Simulation summary

1. C49 ZrSi2: DFT-r2SCAN DOS within ~0.2 eV of E_F 0.222 states/eV per atom, polarization-averaged intraband plasma energy 3.752 eV, ρ × λ (directional average) 23.80 10⁻¹⁶ Ω m²
2. ZrNbAl4 in F-43m: MS0 DOS within ~0.2 eV of E_F 0.359 states/eV per atom